Calculated properties

r²SCAN run on Pb4SSe2Te [P2/m] finished: formation energy = -0.61 eV per atom
HSE06 run on MoNTi [P4/nmm, #129] finished: density of states within about 0.2 eV of the Fermi level = 0.381 states/eV per atom, shear modulus (Hill average) = 151.1 GPa, Young's modulus (Hill average) = 383.2 GPa, elastic constant C11 = 501.9 GPa, elastic constant C12 = 88.83 GPa, elastic constant C13 = 201.1 GPa
MACE-MPA-0 (machine-learned potential) run on Ba5OSe4 [Immm, #71] finished: lowest optical phonon at the zone centre (negative if imaginary) = -116.9 cm⁻¹
r²SCAN run on CdCl6Cs2Sn [Fm-3m, #225] finished: electron effective mass = 0.32 electron masses